When the (110) surface plane of NbRu3Co2Al4 (P4mm, No. 99) (8.5 Å thick film) is calculated with r²SCAN, the density of states within about 0.2 eV of the Fermi level is 0.640 states/eV per atom. When Bi-site Au (site 2 of 2) in rhombohedral barium bismuthate (R-3, No. 148) (site fraction 1/6) is calculated with HSE06, the computed gap between filled and empty levels is 0.866 eV. When MgBeCdSe3 (Cc, No. 9) is calculated with HSE06, the density is 4.512 g/cm³, the mean distance to the nearest neighbour is 2.362 Å, the lattice constant a is 6.980 Å, the lattice constant b is 12.29 Å, the lattice constant c is 6.899 Å and the β of the conventional cell is 107.9 °. We ran N12 on the (010) surface plane of W2Si (Fddd, No. 70) (8.4 Å thick film) and found that its work function is 4.06 eV. When TiCoSi (C2/m, No. 12) is calculated with HSE06, the volume is 14.1 Å³/atom. We ran SG4 on the (010) surface plane of calcium metaniobate (CaNb2O6) (C2/m, No. 12) (3.8 Å thick film) (remark: doubtful: it includes the strain energy of another functional's geometry) and found that its surface energy is 0.68 J/m2. We ran vdW-DF on the (11-20) surface plane of nickel trifluoride (NiF3) (R-3, No. 148) (12.0 Å thick film) and found that its magnetic moment is 0.25 μB/atom. When P substituting for As (site 1 of 3) in Ba2AuCu3As4 (C222) (1 in 12) is calculated with MACE-MPA-0 (machine-learned potential), the substitution energy is 0.12 eV.